non-crystalline In–Ga–Zn oxide with [In]:[Ga]:[Zn] = 2:3:1, O atom (bonded to 1 In and 3 Ga at 1.88 to 2.30 Å), melt-quench model no. 5, without defects
functional: LAK on r2SCAN geometries
remark: such values missed their lab check; a learned potential made the glass
oxygen-17 quadrupolar coupling C_Q: -2.05 MHz

amorphous In-Zn-O with In:Zn = 5:1, O atom (bonded to 3 In and 1 Zn; 3.18 Å from the defect) at an O vacancy holding two H (charge 0; as two H on metals; the missing O was bonded to 3 In; nearest metals In at 1.8 Å, In at 2.3 Å, In at 2.4 Å, In at 3.1 Å and In at 3.3 Å)
functional: LAK on r2SCAN geometries
remark: such values missed their lab check; a learned potential made the glass
oxygen-17 quadrupolar coupling C_Q: 2.08 MHz

amorphous In-Ga-Zn oxide (In:Ga:Zn = 3:2:1), O atom (bonded to 2 In, 1 Ga and 1 Zn; 3.28 Å from the defect) at an O vacancy holding one H (charge +1; as H on metal; the missing O was bonded to 2 In and 2 Ga; nearest metals Ga at 1.8 Å, Ga at 2.1 Å, In at 2.5 Å, In at 2.6 Å and In at 3.6 Å)
functional: LAK on r2SCAN geometries
remark: such values missed their lab check; a learned potential made the glass; the sign means little, as η is near 1
oxygen-17 quadrupolar coupling C_Q: 2.34 MHz

amorphous Ga-Zn-O with Ga:Zn = 1:1, O atom (of a hydroxyl; neighbours Zn at 1.96 Å (which has 4 O), Zn at 2.01 Å (4 O), Zn at 2.09 Å (4 O); H at 0.974 Å; 0.97 Å from the defect) at an O vacancy holding two H (charge +2; as one H on metal and a hydroxyl; the missing O was bonded to 2 Ga and 1 Zn; nearest metals Ga at 1.8 Å, Zn at 2.2 Å, Ga at 2.9 Å, Zn at 3.1 Å and Ga at 3.2 Å)
functional: LAK on r2SCAN geometries
remark: such values missed their lab check; a learned potential made the glass; the sign means little, as η is near 1
oxygen-17 quadrupolar coupling C_Q: -5.84 MHz
asymmetry ηQ of the quadrupole coupling tensor: 0.89

amorphous Ga-Zn-O with Ga:Zn = 2:1, O atom (bonded to 3 Ga; 3.05 Å from the defect) at interstitial H (charge -1; as a hydroxyl; nearest metals Ga at 2.4 Å, Zn at 2.4 Å, Zn at 2.5 Å, Ga at 3.0 Å and Ga at 3.4 Å)
functional: HSE06 on r2SCAN geometries
remark: such values missed their lab check; a learned potential made the glass; metals trap two of the electrons; includes a lasting rearrangement of the glass
oxygen-17 quadrupolar coupling C_Q: 6.12 MHz

amorphous In-Ga-O with In:Ga = 1:5, O atom (bonded to 3 Ga at 1.87 to 2.02 Å), melt-quench model no. 7, without defects
functional: LAK on r2SCAN geometries
remark: such values missed their lab check; a learned potential made the glass
oxygen-17 quadrupolar coupling C_Q: 6.36 MHz

amorphous In-Zn oxide (In:Zn = 1:3), O atom (bonded to 1 In and 3 Zn; 2.80 Å from the defect) at interstitial H (charge +1; as a hydroxyl; nearest metals Zn at 2.3 Å, Zn at 2.4 Å, In at 2.7 Å, Zn at 2.9 Å and Zn at 3.2 Å)
functional: r2SCAN
remark: such values missed their lab check; a learned potential made the glass; includes a lasting rearrangement of the glass
oxygen-17 quadrupolar coupling C_Q: 2.41 MHz
asymmetry ηQ of the quadrupole coupling tensor: 0.88

non-crystalline In–Ga–Zn oxide with [In]:[Ga]:[Zn] = 10:1:1, O atom (bonded to 3 In; 3.50 Å from the defect) at interstitial H (charge +1; as a hydroxyl; nearest metals Ga at 2.4 Å, In at 2.6 Å, In at 2.8 Å, In at 2.9 Å and Zn at 3.2 Å)
functional: HSE06 on r2SCAN geometries
remark: such values missed their lab check; a learned potential made the glass; includes a lasting rearrangement of the glass
oxygen-17 quadrupolar coupling C_Q: 4.85 MHz

amorphous In-Zn oxide (In:Zn = 1:2), O atom (bonded to 2 In and 2 Zn; 3.03 Å from the defect) at an O vacancy holding two H (charge 0; as two H on metals; the missing O was bonded to 1 In and 3 Zn; nearest metals Zn at 1.8 Å, In at 1.8 Å, Zn at 2.2 Å, Zn at 2.7 Å and In at 3.2 Å)
functional: r2SCAN
remark: such values missed their lab check; a learned potential made the glass
oxygen-17 quadrupolar coupling C_Q: 2.26 MHz
asymmetry ηQ of the quadrupole coupling tensor: 0.62

amorphous In-Ga oxide (In:Ga = 1:1), O atom (bonded to 3 Ga; 3.81 Å from the defect) at an O vacancy holding two H (charge 0; as two H on metals; the missing O was bonded to 2 In and 2 Ga; nearest metals Ga at 2.2 Å, Ga at 2.2 Å, In at 2.3 Å, In at 2.8 Å and In at 3.4 Å)
functional: r2SCAN
remark: such values missed their lab check; a learned potential made the glass
oxygen-17 quadrupolar coupling C_Q: 4.82 MHz
asymmetry ηQ of the quadrupole coupling tensor: 0.36

amorphous InGaZnO4 (cooled at 3 K/ps), O atom (bonded to 1 In and 2 Ga; 3.63 Å from the defect) at an O vacancy with one H 2.4 Å away (charge -1; as H on metal; the missing O was bonded to 2 Ga and 1 Zn; the metals nearest to the vacant site are Zn at 1.4 Å, Ga at 1.4 Å, Ga at 2.0 Å, Zn at 3.4 Å and Zn at 3.7 Å)
functional: HSE06 on r2SCAN geometries
remark: such values missed their lab check; a learned potential made the glass; it may ionize in a larger cell; metals trap two of the electrons, and in HSE06 such forms are almost never as stable as charge +1
oxygen-17 quadrupolar coupling C_Q: 5.44 MHz

amorphous In-Zn oxide (In:Zn = 1:5), O atom (bonded to 4 Zn; 3.78 Å from the defect) at an O vacancy (charge +2; the missing O was bonded to 3 In and 1 Zn; nearest metals In at 2.3 Å, In at 2.4 Å, In at 2.7 Å, Zn at 2.8 Å and Zn at 3.2 Å)
functional: r2SCAN
remark: such values missed their lab check; a learned potential made the glass
oxygen-17 quadrupolar coupling C_Q: 1.34 MHz
asymmetry ηQ of the quadrupole coupling tensor: 0.58

amorphous In-Ga-O with In:Ga = 1:2, O atom (bonded to 2 In and 2 Ga; 3.04 Å from the defect) at an O vacancy (charge 0; the missing O was bonded to 1 In and 2 Ga; nearest metals Ga at 1.5 Å, In at 1.5 Å, Ga at 2.5 Å, Ga at 3.3 Å and In at 3.4 Å)
functional: r2SCAN
remark: such values missed their lab check; a learned potential made the glass
oxygen-17 quadrupolar coupling C_Q: -1.43 MHz
asymmetry ηQ of the quadrupole coupling tensor: 0.25

amorphous In-Zn-O with In:Zn = 1:1, O atom (bonded to 1 In and 3 Zn at 1.91 to 2.19 Å), melt-quench model no. 7, without defects
functional: r2SCAN with semicore states
remark: such values missed their lab check; a learned potential made the glass
oxygen-17 quadrupolar coupling C_Q: -2.66 MHz

amorphous In-Ga-O with In:Ga = 2:1, O atom (bonded to 1 In and 2 Ga at 1.84 to 2.18 Å), melt-quench model no. 8, without defects
functional: LAK on r2SCAN geometries
remark: such values missed their lab check; a learned potential made the glass
oxygen-17 quadrupolar coupling C_Q: -3.64 MHz

amorphous In-Ga-O with In:Ga = 3:1, O atom (bonded to 2 In and 1 Ga; 3.52 Å from the defect) at interstitial H (charge -1; as H on metal; nearest metals Ga at 1.6 Å, In at 2.4 Å, In at 3.1 Å, In at 3.3 Å and Ga at 3.6 Å)
functional: HSE06 on r2SCAN geometries
remark: such values missed their lab check; a learned potential made the glass; usually not the lowest form at this charge; includes a lasting rearrangement of the glass; the sign means little, as η is near 1
oxygen-17 quadrupolar coupling C_Q: -4.57 MHz